Electrons in Nb2Rh2InSb in I-42d was studied in HSE06 with spin–orbit coupling, where its thermopower S with 1e+18 carriers/cm³ at 900 K equals -436 μV/K, its thermopower S with 1e+19 carriers/cm³ at 900 K equals -421 μV/K, its thermopower S with 1e+20 carriers/cm³ at 900 K equals -236 μV/K and its thermopower S with 1e+21 carriers/cm³ at 900 K equals -103 μV/K.
Within HSE06 with spin–orbit coupling, hole carriers in monoclinic Cu2 Hg1 S3 Se1 Sn1 in No. 8 is found to have a thermopower S with 1e+18 carriers/cm³ at 900 K of 11 μV/K, a thermopower S with 1e+19 carriers/cm³ at 900 K of 488 μV/K, a thermopower S with 1e+20 carriers/cm³ at 900 K of 324 μV/K and a thermopower S with 1e+21 carriers/cm³ at 900 K of 149 μV/K.
Within r2SCAN with spin–orbit coupling, holes in K2AgTaS4 in Fddd is found to have a thermopower S with 1e+18 carriers/cm³ at 900 K of 763 μV/K, a thermopower S with 1e+19 carriers/cm³ at 900 K of 564 μV/K, a thermopower S with 1e+20 carriers/cm³ at 900 K of 368 μV/K and a thermopower S with 1e+21 carriers/cm³ at 900 K of 181 μV/K.
Hole carriers in monoclinic Ca5 N6 Si2 in No. 12 was studied in r2SCAN with spin–orbit coupling, where its thermopower S with 1e+18 carriers/cm³ at 900 K equals 757 μV/K, its thermopower S with 1e+19 carriers/cm³ at 900 K equals 559 μV/K, its thermopower S with 1e+20 carriers/cm³ at 900 K equals 361 μV/K and its thermopower S with 1e+21 carriers/cm³ at 900 K equals 167 μV/K.
Hole carriers in orthorhombic O8 Sn3 Ti1 in No. 71 was studied in HSE06 with spin–orbit coupling, where its thermopower S with 1e+18 carriers/cm³ at 900 K equals 705 μV/K, its thermopower S with 1e+19 carriers/cm³ at 900 K equals 507 μV/K, its thermopower S with 1e+20 carriers/cm³ at 900 K equals 311 μV/K and its thermopower S with 1e+21 carriers/cm³ at 900 K equals 140 μV/K.
Within HSE06 with spin–orbit coupling, holes in MgZn2S3 in Imm2 is found to have a thermopower S with 1e+18 carriers/cm³ at 900 K of 765 μV/K, a thermopower S with 1e+19 carriers/cm³ at 900 K of 567 μV/K, a thermopower S with 1e+20 carriers/cm³ at 900 K of 370 μV/K and a thermopower S with 1e+21 carriers/cm³ at 900 K of 183 μV/K.
Hole carriers in perovskite mercury titanate in No. 167 was studied in HSE06 with spin–orbit coupling, where its thermopower S with 1e+18 carriers/cm³ at 900 K equals 794 μV/K, its thermopower S with 1e+19 carriers/cm³ at 900 K equals 596 μV/K, its thermopower S with 1e+20 carriers/cm³ at 900 K equals 398 μV/K and its thermopower S with 1e+21 carriers/cm³ at 900 K equals 210 μV/K.
CB electrons in hexagonal indium monosulfide in No. 194 was studied in HSE06 with spin–orbit coupling, where its thermopower S with 1e+18 carriers/cm³ at 900 K equals -437 μV/K, its thermopower S with 1e+19 carriers/cm³ at 900 K equals -248 μV/K and its thermopower S with 1e+20 carriers/cm³ at 900 K equals -122 μV/K.